DFT (PBEsol) predicts that tetragonal lead zirconate titanate 50/50 [P4mm, no. 99] has a hole mass (harmonic mean over directions) of 0.521 m_e. DFT (r2SCAN) predicts that hexagonal Sc2GaAlO6 [P-6m2, no. 187] (-2% biaxial strain in the (0001) plane) has a hole mass (harmonic mean over directions) of 1.227 m_e. DFT-LDA gives trigonal Al3PAs2 [P3m1, no. 156] a hole mass (harmonic mean over directions) of 0.270 m_e, a shear modulus (Hill average) of 44.86 GPa, a Young's modulus (Hill average) of 113.1 GPa, an elastic constant C11 of 147.2 GPa and an elastic constant C12 of 49.22 GPa. DFT (PBE) gives tetragonal ordered Zr0.5Ti0.5O2 [I-4m2, no. 119] (-1.5% uniaxial strain along [001]) (remark: doubtful) a hole mass (harmonic mean over directions) of 2.574 m_e.